A surface N atom (bonded to H and 3 Ti, and to Zn of the adsorbate; 0.1 Å above the adsorbate-free surface's top heavy atom; one of 2 alike) beside the adsorbed product of the step N-H* + ZnEt2 → N-ZnEt* + C2H6 on TiN(111), with a full layer of NH in the places of the next N (coverage 1.08 per nm²) was studied in PBEsol ΔSCF on r2SCAN+rVV10 geometries (remark: its lab check passed, but had no case like this; an idealized termination; the product may have lower forms), where its N 1s core-level binding energy relative to EF (calibrated against one experimental peak) equals 397.00 eV and its nitrogen 1s core-electron binding energy shift (ΔCEBE) from the same level in the substrate equals -0.44 eV.
An N atom (in C4H11NSi; bonded to 2 C and Si, and to Mo of the surface) of reacted SiH3(NEt2) (split into C4H11NSi (on Mo) and 2 × H (on Mo)) on clean (110) surface of molybdenum (coverage 0.89 per nm²) was studied in RPBE ΔSCF on r2SCAN+rVV10 geometries (remark: its lab check passed, but had no case like this; other products may be lower), where its N 1s core-level binding energy relative to EF (calibrated against one experimental peak) equals 399.03 eV.
An N atom (in a molecule with no bond to the surface; bonded to 2 C) of intact adsorbed 1,2,4-triazole on α-cristobalite SiO2 (101) with a trimethylsiloxy grafting density of 2.4 nm⁻² and a surface OH density of 2.4 nm⁻² (coverage 0.61 per nm²) was studied in HSE06 ΔSCF on r2SCAN+rVV10 geometries (remark: its lab check passed, but had no case like this; one of several forms of this termination), where its EB(N 1s) (adsorbate-free surface E_vac = 0, calibrated to one experimental line) equals 404.08 eV.
An N atom (bonded to 2 C and Zr, and to Cu of the surface; one of 2 alike) of intact adsorbed Zr(NEtMe)4 on bare Cu(111) (coverage 0.67 per nm²) was studied in PBEsol ΔSCF on r2SCAN+rVV10 geometries (remark: its lab check passed, but had no case like this), where its N 1s core-level binding energy relative to EF (calibrated against one experimental peak) equals 398.20 eV.